Simulation summary

At the DFT (r2SCAN) level, CaMn3SiGe3O12 [R-3] (remark: not the ground state) shows a volume of 9.6 Å³ per atom.

According to hybrid DFT (HSE06), Ti4CoCu3 [I4mm] (+1.6% biaxial strain in the (001) plane) has a volume of 14.1 Å³ per atom.